{"formula": "As4 Ba3 Cu1 La1", "sg": "P4/mmm, no. 123", "xc": "DFT (r2SCAN)", "heat of formation [eV per atom]": -1.03}
{"formula": "CoMo3S4", "sg": "P-1", "xc": "DFT-PBEsol", "heat of formation [eV per atom]": -0.65}
{"formula": "Li1 O3 Sc2", "sg": "C2/m, no. 12", "xc": "DFT (r2SCAN)", "heat of formation [eV per atom]": -3.18}
{"formula": "Fe1 Ga2 Sn1", "sg": "C222_1, no. 20", "xc": "DFT (r2SCAN)", "heat of formation [eV per atom]": 0.07}
{"formula": "NbO2I", "sg": "Pnma", "xc": "r2SCAN+D4", "heat of formation [eV per atom]": -2.24}
{"formula": "Ir1 Ta1", "sg": "Pmma, no. 51", "xc": "DFT (r2SCAN)", "heat of formation [eV per atom]": -0.61}
{"formula": "ordered Sc0.25Ga0.75N", "sg": "Pmn2_1, no. 31", "xc": "DFT (r2SCAN)", "heat of formation [eV per atom]": -1.00}
{"formula": "Mo1 Na3 O5", "sg": "I4/mmm, no. 139", "xc": "r2SCAN+rVV10", "heat of formation [eV per atom]": -2.02}
{"formula": "Cl4 Cu1 Ga1", "sg": "I-4, no. 82", "xc": "DFT (r2SCAN)", "heat of formation [eV per atom]": -1.10}
{"formula": "Cu1 O4 Y2", "sg": "Cmce, no. 64", "xc": "DFT (r2SCAN)", "heat of formation [eV per atom]": -2.97}
{"formula": "Cr2 F15 Li1 Re2", "sg": "P6_322, no. 182", "xc": "r2SCAN+U", "heat of formation [eV per atom]": -2.69}
{"formula": "Br3 Ge1 Rb5 Zn1", "sg": "Cmcm, no. 63", "xc": "DFT (r2SCAN)", "heat of formation [eV per atom]": -1.20}
{"formula": "Bi1 O5 Ru1", "sg": "P-1, no. 2", "xc": "r2SCAN+rVV10", "heat of formation [eV per atom]": -1.05}
{"formula": "RuWO4N", "sg": "C2/c", "xc": "r2SCAN+rVV10", "heat of formation [eV per atom]": -1.54}
{"formula": "Bi2 Sb1 Te6 Y1", "sg": "C2/m, no. 12", "xc": "r2SCAN+rVV10", "heat of formation [eV per atom]": -0.56}
{"formula": "CuFeRu2O6", "sg": "C2/m", "xc": "r2SCAN+U", "heat of formation [eV per atom]": -1.19}
{"formula": "Ga1 In1 O5 Ti1", "sg": "Pnma, no. 62", "xc": "r2SCAN+U", "heat of formation [eV per atom]": -2.46}
{"formula": "Al2 O6 W1", "sg": "P4_2/mnm, no. 136", "case": "spin-restricted", "xc": "DFT (r2SCAN)", "heat of formation [eV per atom]": -2.85}
{"formula": "Li4Be3O5", "sg": "C2", "xc": "DFT (r2SCAN)", "heat of formation [eV per atom]": -2.39}
{"formula": "Bi2Sb2TeSe5", "sg": "P-1", "xc": "r2SCAN+rVV10", "heat of formation [eV per atom]": -0.31}
{"formula": "Fe1 O4 Os1", "sg": "P2/c, no. 13", "xc": "DFT (r2SCAN)", "heat of formation [eV per atom]": -1.35}
{"formula": "SrLa2Re4O12", "sg": "Pmm2", "xc": "hybrid DFT (HSE06)", "heat of formation [eV per atom]": -2.17}
{"formula": "Be2 Mg1 N2", "sg": "P-4m2, no. 115", "xc": "DFT (r2SCAN)", "heat of formation [eV per atom]": -1.12}
{"formula": "S5 Sn3", "sg": "C2/m, no. 12", "xc": "r2SCAN+rVV10", "heat of formation [eV per atom]": -0.49}